Formula, Space group, Method, Remark, Energy of formation [eV/atom]
MnRuCoAl, F-43m, mBEEF, -, -0.4
IrPt, P4/mmm, RPA@r²SCAN, -, 0.1
Ta3Mo, P4/mmm, PET-OMAD-S (machine-learned potential), -, -0.1
Ti6FeRuRh4, I4/mmm, HSE, -, -0.8
PbMoF6, R-3, optB88-vdW, doubtful: it includes the strain energy of another functional's geometry, -2.6
CdZn5S6, R3m, LDA, doubtful: it includes the strain energy of another functional's geometry, -0.8
InTiAl2Sb4, I-4, GGA-PBEsol, -, 0.0
CaIr2Ge2, I4/mmm, HSE, -, -0.8
Cu2Si, Fm-3m, SCAN, -, 0.1
LuNi2Si2, I4/mmm, HSE, -, -0.9
HfZrAg, I4mm, PET-OMat-S (machine-learned potential), -, -0.1
WIr, P4/mmm, GGA-PBEsol, -, -0.3